Simulation summary

| formula | space group | case | theory | remark | result |
|---|---|---|---|---|---|
| reaction Rh(CH2CHCHCH2)(Cp)* + O* → Rh(CH2CHCHCH)(Cp)* + OH* on Rh(111) | - | - | harmonic transition-state theory on RPBE//rev-vdW-DF2 | an adsorbate's ring lies on the surface, and has nearly left its metal | log10 of the forward rate constant in s⁻¹ at 200 °C, per site at unit coverages -4.7; log10 of the forward rate constant in s⁻¹ at 300 °C, per site at unit coverages -1.7; log10 of the forward rate constant in s⁻¹ at 400 °C, per site at unit coverages 0.5 |
| alpha-quartz SiO2 | P3221 | C on Si's site next to interstitial H, net spin 0 μB at charge +1 and 1 μB at charge 0, in a metastable form at charge +1 | hybrid DFT (HSE06) | it has rearranged away from the named sites; one charge is never the lowest (negative U) | (1+/0) charge transition level above the VBM 4.96 eV; (1+/0) charge transition level below the CBM 2.86 eV |
| amorphous ternary oxide containing indium and gallium in a mole ratio of 1 to 2 | - | O atom (bonded to 2 In and 1 Ga; 2.55 Å from the defect) at interstitial H (charge -1; as H on metal; nearest metals Ga at 1.6 Å, In at 2.5 Å, Ga at 2.7 Å, Ga at 2.8 Å and In at 3.5 Å) | HSE06 on r2SCAN geometries | such values missed their lab check; a learned potential made the glass; usually not the lowest form at this charge; includes a lasting rearrangement of the glass | ¹⁷O C_Q 4.19 MHz |
| Zn2SnO4 (P4122) with Zr on 6.25% of the Zn sites (1.5×10²¹ cm⁻³) | - | periodic array of neutral dopants, site beside 6 O, at the undoped r2SCAN lattice, site symmetry 2, no spin-orbit coupling | LAK on r2SCAN geometries | not checked against measurements; another form is close in energy, and other methods may prefer it | Fermi energy measured from the bottom of the conduction band for rigid filling of the undoped host bands with as many electrons 1.902 eV; rigid-band density of states at the Fermi level of the undoped host at the same electron concentration 3.5e+21 per eV per cm³ |
| GaSb | F-43m | Zn on Ga's site at the Ga core of the 90° Shockley partial, Burgers vector 1/6⟨112⟩, line along ⟨110⟩, glide plane (111), core structure: glide set, with the double-period reconstruction, one defect per 17.3 Å of line | HSE06 on r2SCAN geometries | not checked against measurements; includes the potential of a charged line, which depends on the cell; an electronic state is unsure | ε(+1/-1) − E<sub>VBM</sub>,bulk at the core 0.34 eV |
| amorphous silicon oxycarbide with 9% C and no H (modelled as Si42C10O64) | - | reaction Si-O + H2S → Si-SH + H-O of one molecule with one Si-O bond, at one 1.67 Å bond picked for a low transition state and for a low product, with the attacked Si bonded to 4 O, and the leaving O to 2 Si at an angle of 133° to the bond | r2SCAN on r2SCAN+rVV10 geometries | barely checked against measurements; the glass is a bond-switching model; probably about 0.2 eV too low, to judge by coupled cluster on molecules | TS energy (relative to the isolated molecule and bare glass) 0.80 eV; transition-state energy above the molecule's lowest state beside the bond 1.01 eV |
| Al<sub>2</sub>O<sub>3</sub>/GaN(0001) stack | - | Al atom (bonded to 4 O at 1.76 to 1.84 Å; 3.2 Å from the defect's centre; 4.8 Å into the amorphous Al2O3 from the interface at the Ga face (0001) of GaN) at interstitial H (charge +1; 2.6 Å into the amorphous Al2O3 from the interface at the Ga face (0001) of GaN) in a stack | HSE06 ΔSCF | atoms' shifts narrowly missed their lab check; one small model of the interface; the glass has partly ordered; the frozen core made Al's shifts 12% off in test molecules | Al 2p chemical shift relative to the same atom in the absence of the defect 0.31 eV |
| orthorhombic lutetium silicide (LuSi) | Cmcm | Lu interstitial (Lu<sub>i</sub>) | r2SCAN + transition-state theory with r2SCAN vibrations | this method missed its lab check on diffusion in compounds; its lowest form is Lu on Si's site plus Si interstitial | log₁₀ of the defect's own diffusivity parallel to a (cm²/s, not multiplied by defect concentration) at 300 °C -11.8 |
| amorphous ternary oxide containing indium and zinc in a mole ratio of 1 to 2 | - | H atom (of a hydroxyl; nearest O at 0.971 and 2.00 Å; its O has Zn at 2.01 Å (which has 5 O), In at 2.16 Å (6 O)) at interstitial H (charge -1; as a hydroxyl; nearest metals Zn at 2.2 Å, In at 2.5 Å, Zn at 2.5 Å, Zn at 2.6 Å and Zn at 2.7 Å) | LAK on r2SCAN geometries | such values missed their lab check, which had only other elements; a learned potential made the glass; it may ionize in a larger cell; metals trap two of the electrons, and in HSE06 such forms are almost never as stable as charge +1; includes a lasting rearrangement of the glass | ²H QCC (C_Q) 0.271 MHz; asymmetry parameter of the nuclear quadrupole interaction 0.06 |
| bond scission of adsorbed CHCHCHCHCCH that gives CHCHCCHCCH* and H* on iridium (100) | - | - | RPBE//rev-vdW-DF2 | - | transition-state energy relative to the adsorbed reactant 0.75 eV |
| Al(N(CH3)3) adsorbed on Al-terminated Ni2Al3(10-11) | - | - | RPBE//rev-vdW-DF2 | the same calculation in rev-vdW-DF2 missed its lab check | ΔE<sub>form</sub> (ref. Al(s), CH<sub>4</sub>(g), NH<sub>3</sub>(g), H<sub>2</sub>(g)) 2.56 eV |
| H_fcc/Ru(0001) at θ_H = 1 | - | Hf atom (in a molecule with no bond to the surface; bonded to 4 I) of intact adsorbed HfI4, at a coverage of 0.99/nm² | RPBE ΔSCF on r2SCAN+rVV10 geometries | not checked against measurements; a charge-transfer final state, so the main line may lie higher; less sure for a transition metal in a compound | XPS chemical shift of Hf 4f7/2 vs. Hf bonded to 4 I in HfI<sub>4</sub>(g) (adsorbate-free surface work function added) -1.73 eV |
| amorphous ternary oxide containing indium and zinc in a mole ratio of 1 to 1 | - | In atom (bonded to 6 O; 3.60 Å from the defect) at an O vacancy holding one H (charge +1; as H on metal; the missing O was bonded to 3 In and 1 Zn; nearest metals Zn at 1.8 Å, In at 2.2 Å, In at 2.3 Å, In at 2.8 Å and In at 2.9 Å) | DFT (r2SCAN) | not checked against measurements; a learned potential made the glass; without the cell's charged background, about 0.2 eV higher per unit of positive charge; with the core hole its sign may differ | In 1s XPS binding energy shift (initial-state approximation) referenced to the mean of all In sites in the defect-free film 0.08 eV; In 1s binding energy shift in the initial-state approximation, relative to the same atom without the defect -0.05 eV |
| hafnium zirconium oxide (HfZrO<sub>4</sub>) | Pc | Y-La pair (Y<sub>Zr</sub>–La<sub>Zr</sub>), polar o-phase, (001) planes stacked Hf/Zr/Hf/Zr, q = 0 | DFT (r2SCAN) | - | net atomic charge from Bader analysis for one O atom 1.7 Å from the center of the defect -0.74 e; net atomic charge from Bader analysis for one O atom 1.9 Å from the center of the defect -1.33 e; net atomic charge from Bader analysis for one O atom 2.3 Å from the center of the defect -1.31 e; average partial charge from Bader analysis of 2 oxygen atoms 2.7 Å away from the defect center -1.35 e; net atomic charge from Bader analysis for one O atom 2.8 Å from the center of the defect -1.33 e; net atomic charge from Bader analysis for one O atom 3.0 Å from the center of the defect -0.76 e |
| isolated Co adatom on Al(111) whose top layer contains Mn at a fraction of 1/4 | - | - | transition-state theory on PBEsol | not checked against measurements; the adatom is metastable, as it's lower once it enters or rearranges the surface; the adatom is partly embedded, or the surface buckles under it; functionals disagree on its spin; the added element's arrangement is assumed; the prefactor is assumed, and may be tenfold off | k<sub>ex</sub> per path, adatom ↔ surface atom (T = 25 °C) 1.7e+10 s⁻¹; k<sub>ex</sub> per path, adatom ↔ surface atom (T = 100 °C) 6.9e+10 s⁻¹; k<sub>ex</sub> per path, adatom ↔ surface atom (T = 250 °C) 3.7e+11 s⁻¹ |
| gas-phase dissociative electron attachment e⁻ + Fe(iPr-amd)2 → Fe(iPr-amd) + iPr-amd⁻ | - | iPr-amd: N,N'-diisopropylacetamidinato | ωB97M-V//ωB97X-D3(BJ) | not checked against measurements; a ground state's spin is unsure | thermodynamic threshold energy at 0 K 2.55 eV |